Simulation summary

The ligand transfer F* + SiHCl(CH3)2 → Cl* + SiHF(CH3)2, which hands Cl to a top Si atom (originally bonded to 3 O and 1 F) on a-SiO2 surface, F surface density 4.1 nm⁻² (surface area of 1.45 nm² per cell) was studied in RPBE//r²SCAN+rVV10 (remark: r2SCAN+rVV10 missed its lab check on barriers; one patch of a glass that a learned potential made), where its barrier height measured from the adsorbed state equals 1.71 eV, its transition state energy with respect to the separated reactants equals 2.20 eV, its energy barrier of the back reaction from the adsorbed products equals 1.13 eV and its overall energy barrier, desorption included (largest energy rise from any state to any later state) equals 2.20 eV. Within RPBE//r²SCAN+rVV10, the reaction Si3H8(g) + H* → SiH3* + Si2H6(g) (exchange with a surface group; the molecule's Si atom gives one of its own H atoms to the leaving group, and takes the surface's) at a surface Si atom on H-terminated Si(001)-(2×1) under +1.5% biaxial strain (A = 2.44 nm² per surface cell) (remark: not checked against measurements; the saddle covers only part of the step) is found to have a ΔE‡ (from the adsorbed state) of 1.66 eV, an ETS relative to separated reactants of 2.08 eV, a reverse barrier height with respect to the products in their adsorbed state of 1.86 eV and an overall activation energy, largest rise from any state to a later one, with desorption included of 2.08 eV.